* Mg₄(CN₂)N₂(210) surface in #62, Mg termination above 2 N, from the bulk band edges: r²SCAN valence band maximum below the vacuum level 4.2 eV
* celestine (SrSO4) in Pnma, (100) surface, ending in O over Sr, from the bulk band edges: HSE valence band maximum below the vacuum level 7.1 eV